DFT results

DFT-HSE06 run on GaCu₂LaGe (P4/nmm, tetragonal), (100) slab, 8.4 Å thin film (remark: doubtful: it includes the strain energy of another functional's geometry) finished: E_surf = 1.36 J/m²
DFT-HSE06 run on L-Mg₂NF, (110) slab, 5.9 Å thin film finished: E_surf = 2.08 J/m²
rev-vdW-DF2 run on Ca₂Sr₅ (C2/m, monoclinic), (110) slab, 10.6 Å thin film (remark: doubtful: it includes the strain energy of another functional's geometry) finished: E_surf = 0.49 J/m²
DFT-r2SCAN run on LaPdGe2Si (I4mm), (100) surface, 6.7 Å film finished: E_surf = 0.93 J/m²
DFT-PBEsol run on Zn₂MgO₃ (Cc, monoclinic), (010) slab, 14.5 Å thin film finished: E_surf = 1.22 J/m²
DFT-r2SCAN run on Mn₃C₂ (R-3c, rhombohedral), (0001) slab, 6.6 Å thin film finished: E_surf = 2.29 J/m²
DFT-r2SCAN run on Mo₈Ta (I4/mmm, tetragonal), (100) slab, 9.4 Å thin film finished: E_surf = 3.57 J/m²
DFT-PBEsol run on IrKF₆ (R-3m, rhombohedral), (11-20) slab, 7.6 Å thin film finished: E_surf = 0.06 J/m²
DFT-r2SCAN run on Au₂NiMg₄ (R-3m, rhombohedral), (10-10) slab, 6.4 Å thin film finished: E_surf = 1.17 J/m²
DFT (LDA) run on PbCa (P4/mmm, tetragonal), (110) slab, 5.0 Å thin film (remark: doubtful: it includes the strain energy of another functional's geometry) finished: E_surf = 0.59 J/m²
DFT-HSE06 run on Ir8Cu (I4/mmm), (110) surface, 22.9 Å film (remark: doubtful: it includes the strain energy of another functional's geometry) finished: E_surf = 3.22 J/m²
DFT (LDA) run on UAs₂ (P4/nmm, tetragonal), (100) slab, 9.8 Å thin film (remark: doubtful: it includes the strain energy of another functional's geometry) finished: E_surf = 1.64 J/m²
EAM (force field) run on AlAg₄ (I4/m, tetragonal), (110) slab, 4.5 Å thin film finished: E_surf = 1.15 J/m²
DFT-PBEsol run on Ru₃Mo₂W (P-6m2, hexagonal), (11-20) slab, 5.5 Å thin film finished: E_surf = 3.09 J/m²
MS-B86bl run on AlGa₃InP₅ (Cm, monoclinic), (010) slab, 7.8 Å thin film (remark: doubtful: it includes the strain energy of another functional's geometry) finished: E_surf = 0.70 J/m²
MS0 run on Au₄Y₂Mg₃ (P-3m1, trigonal), (10-10) slab, 16.4 Å thin film (remark: doubtful: it includes the strain energy of another functional's geometry) finished: E_surf = 1.05 J/m²
SevenNet-0 (machine-learned potential) run on Pt₅Co (P4/mmm, tetragonal), (110) slab, 7.7 Å thin film finished: E_surf = 1.88 J/m²
optB86b-vdW run on Ru5AuGa6 (Immm), (001) surface, 19.1 Å film (remark: doubtful: it includes the strain energy of another functional's geometry) finished: E_surf = 1.97 J/m²
DFT (LDA) run on Rb3AuSn4 (Pmmn), (001) surface, 13.1 Å film (remark: doubtful: it includes the strain energy of another functional's geometry) finished: E_surf = 0.49 J/m²
HISS run on Co₂Fe₂Mn₃ (R-3m, rhombohedral), (11-20) slab, 4.8 Å thin film (remark: doubtful: it includes the strain energy of another functional's geometry) finished: E_surf = 3.16 J/m²
DFT-PBEsol run on BaTaSe3 (P63/mmc), (10-10) surface, 12.3 Å film finished: E_surf = 0.24 J/m²
r²SCAN+SOC run on AlGaHf (P4/nmm, tetragonal), (100) slab, 5.8 Å thin film (remark: doubtful: it includes the strain energy of another functional's geometry) finished: E_surf = 1.81 J/m²
MACE-MPA-0 (machine-learned potential) run on Au₄Si (C222₁, orthorhombic), (110) slab, 14.0 Å thin film (remark: doubtful) finished: E_surf = 0.66 J/m²
r²SCAN+SOC run on TaMoN (P4/nmm), (110) surface, 10.8 Å film finished: E_surf = 2.53 J/m²
DFT-HSE06 run on RhKRb₂Cl₆ (P-3m1, trigonal), (11-20) slab, 10.5 Å thin film finished: E_surf = 0.13 J/m²
DFT-r2SCAN run on Zn₄Pt₂Sr (P4₂/mnm, tetragonal), (100) slab, 11.5 Å thin film finished: E_surf = 1.32 J/m²
WC run on ordered Mg₀.₅Zn₀.₅Se (Pmc2₁, orthorhombic), (010) slab, 21.3 Å thin film (remark: doubtful: it includes the strain energy of another functional's geometry) finished: E_surf = 0.48 J/m²
DFT-PBEsol run on GaPtTi (P6₃/mmc, hexagonal), (11-20) slab, 4.4 Å thin film finished: E_surf = 1.78 J/m²
r²SCAN+SOC run on Nb₂C (Pnma, orthorhombic), (010) slab, 6.1 Å thin film (remark: doubtful: it includes the strain energy of another functional's geometry) finished: E_surf = 3.24 J/m²
MACE-MPA-0 (machine-learned potential) run on Mn6Ge2P (P-62m), (10-10) surface, 16.4 Å film finished: E_surf = 1.63 J/m²
DFT-PBEsol run on Pd8InGa2 (Immm), (001) surface, 6.1 Å film finished: E_surf = 1.69 J/m²
HSE12 run on CaRbCl₃ (P4/mbm, tetragonal), (100) slab, 11.1 Å thin film (remark: doubtful: it includes the strain energy of another functional's geometry) finished: E_surf = 0.25 J/m²